DFT results

We ran DFT (r2SCAN) on the (101̄1) HoCo₃Cu₂ surface [#191] (terminated by a half-occupied layer of Co over Cu) and found that its mean of the two principal surface stresses (tension positive) is 0.6 N/m. When the (101) Sr₂CoOsO₆ surface [#87] (terminated by a half-occupied layer of Co over O) is calculated with DFT (r2SCAN), the mean of the two principal surface stresses (tension positive) is -1.3 N/m. We ran DFT (r2SCAN) on the (011̄2) Sr₃IrO₆ surface [#148] (terminated by Sr over 2 O, Sr and 2 O) and found that its mean of the two principal surface stresses (tension positive) is -0.2 N/m. When the (001) stannite-type Cu₂MnSnS₄ surface (terminated by a half-occupied layer of Cu over 2 S) is calculated with DFT (r2SCAN), the mean of the two principal surface stresses (tension positive) is -0.1 N/m.